First-principles data

r2SCAN gives Ba4RhP [C2/m] (+1.6% biaxial strain in the (001) plane) a density of states within about 0.2 eV of the Fermi level of 0.603 states/eV per atom, an energy relative to the unstrained cell of 1.140 meV/atom and a mean in-plane stress, positive in tension of 0.304 GPa.
r2SCAN gives HfTiGe [P4/nmm] (on the lattice of HfTiSi) a density of states within about 0.2 eV of the Fermi level of 0.741 states/eV per atom.
r2SCAN predicts that CVMo [P3m1] has a density of states within about 0.2 eV of the Fermi level of 0.524 states/eV per atom.
r2SCAN predicts that Mn4Ni [I4/m] has a density of states within about 0.2 eV of the Fermi level of 1.248 states/eV per atom.
PBEsol predicts that Fe5Co2Ge [I4/mmm] has a density of states within about 0.2 eV of the Fermi level of 0.980 states/eV per atom, a spin polarisation near the Fermi level of -54.49 % and a largest spin moment on one atom of 2.406 μB.
r2SCAN gives BaBi2 [P21/m] a density of states within about 0.2 eV of the Fermi level of 0.155 states/eV per atom.
PBEsol gives Zr2PbB [R-3m] (on the lattice of Zr2GaB) a density of states within about 0.2 eV of the Fermi level of 0.367 states/eV per atom.
HSE06 predicts that MnFe2CoNi [Fmm2] (-1% uniaxial strain along [010]) has a density of states within about 0.2 eV of the Fermi level of 0.357 states/eV per atom, a spin polarisation near the Fermi level of -43.34 % and a largest spin moment on one atom of 3.517 μB.
PBEsol gives an atomically thin sheet of titanium(III) chloride a density of states within about 0.2 eV of the Fermi level of 0.644 states/eV per atom, a spin polarisation near the Fermi level of 99.85 % and a largest spin moment on one atom of 0.821 μB.
TM gives ScTa6Nb2 [P-3m1] a density of states within about 0.2 eV of the Fermi level of 1.201 states/eV per atom.
r2SCAN-L gives ScPt2Hg [P4/mmm] a density of states within about 0.2 eV of the Fermi level of 0.502 states/eV per atom and a mean Fermi velocity of 5.036 10⁵ m/s.
PBEsol+U gives PrNiSi [P4/nmm] (remark: doubtful: the run may have ended in a false, metastable or unconverged electronic or spin state) a density of states within about 0.2 eV of the Fermi level of 1.211 states/eV per atom, a spin polarisation near the Fermi level of 57.94 % and a largest spin moment on one atom of 2.370 μB.
PBEsol predicts that Pt4NiAl2Co3 [Amm2] has a density of states within about 0.2 eV of the Fermi level of 0.873 states/eV per atom, a spin polarisation near the Fermi level of -50.91 % and a largest spin moment on one atom of 1.741 μB.
revTPSS predicts that Y2BiC2 [I4/mmm] (on the lattice of Y2BiO2) has a density of states within about 0.2 eV of the Fermi level of 0.738 states/eV per atom.
GFN1-xTB (tight binding) gives 1T-NbS2 [P-3m1] (+2.4% uniaxial strain along [1-100]) a density of states within about 0.2 eV of the Fermi level of 1.143 states/eV per atom, a mean Fermi velocity of 2.007 10⁵ m/s, an energy relative to the unstrained cell of 2.516 meV/atom and a uniaxial stress, positive in tension of 1.958 GPa.
PBEsol+SOC predicts that Na2Cd2GeSn [P-6m2] (on the lattice of Na2Zn2GeSn) has a density of states within about 0.2 eV of the Fermi level of 0.305 states/eV per atom.
LDA gives tin(II) sulfide [P-6m2] a density of states within about 0.2 eV of the Fermi level of 0.279 states/eV per atom and a mean Fermi velocity of 7.261 10⁵ m/s.
PBEsol predicts that SrPdAl [P-62m] (on the lattice of SrPdIn) has a density of states within about 0.2 eV of the Fermi level of 0.582 states/eV per atom.
rMS-RPBEl gives MgMnRhPt [F-43m] a density of states within about 0.2 eV of the Fermi level of 0.474 states/eV per atom, a mean Fermi velocity of 4.598 10⁵ m/s, a spin polarisation near the Fermi level of 28.16 % and a largest spin moment on one atom of 3.912 μB.
PBEsol predicts that Ta3CoPd2Ge3 [Amm2] has a density of states within about 0.2 eV of the Fermi level of 0.733 states/eV per atom.
LDA predicts that HfNbCoGe2 [C2/m] (+2% biaxial strain in the (001) plane) has a density of states within about 0.2 eV of the Fermi level of 0.604 states/eV per atom.
r2SCAN gives fluorite-type iron disilicide (+4.5% shear strain between [110] and [001]) a density of states within about 0.2 eV of the Fermi level of 0.818 states/eV per atom, a mean Fermi velocity of 4.219 10⁵ m/s, an energy relative to the unstrained cell of 3.669 meV/atom and a shear stress of 2.025 GPa.
LDA predicts that PuGa2 [P6/mmm] (remark: doubtful: it relaxed to a cell whose proportions differ from the given one's by over 8%) has a density of states within about 0.2 eV of the Fermi level of 1.804 states/eV per atom, a mean Fermi velocity of 1.746 10⁵ m/s, a spin polarisation near the Fermi level of 69.44 % and a largest spin moment on one atom of 4.689 μB.
r2SCAN gives Ta3Ru4Cu [Pmmm] (+1% uniaxial strain along [001]) a density of states within about 0.2 eV of the Fermi level of 0.291 states/eV per atom, an energy relative to the unstrained cell of 1.097 meV/atom and a uniaxial stress, positive in tension of 2.545 GPa.
rev-vdW-DF2 gives Sn4SiC5 [R3m] a density of states within about 0.2 eV of the Fermi level of 0.199 states/eV per atom.
LDA predicts that MnFe3PdPt5 [Pmm2] (remark: not the ground state) has a density of states within about 0.2 eV of the Fermi level of 1.107 states/eV per atom, a spin polarisation near the Fermi level of -2.39 % and a largest spin moment on one atom of 3.198 μB.
optB88-vdW predicts that C40 vanadium disilicide (-0.5% biaxial strain in the (11-20) plane) has a density of states within about 0.2 eV of the Fermi level of 0.563 states/eV per atom.
r2SCAN predicts that YAlCu2O2Se2 [P4mm] (on the lattice of YScCu2O2Se2) has a density of states within about 0.2 eV of the Fermi level of 0.043 states/eV per atom.
mBEEF predicts that YScGa6 [P4/mmm] has a density of states within about 0.2 eV of the Fermi level of 0.394 states/eV per atom.
LDA gives Fe2WCSn [P4/mmm] (+1% biaxial strain in the (001) plane) a density of states within about 0.2 eV of the Fermi level of 0.820 states/eV per atom, a spin polarisation near the Fermi level of -26.30 %, a largest spin moment on one atom of 1.486 μB, an orbital moment of the most magnetic element of 0.075 μB, an energy relative to the unstrained cell of 1.968 meV/atom and a mean in-plane stress, positive in tension of 3.610 GPa.
HSE03 predicts that La2AsBi [P4/mmm] has a density of states within about 0.2 eV of the Fermi level of 0.068 states/eV per atom.
WC gives an atomically thin sheet of NbWTe4 (+1% uniaxial strain in its plane, at right angles to a shortest lattice vector) a density of states within about 0.2 eV of the Fermi level of 0.687 states/eV per atom.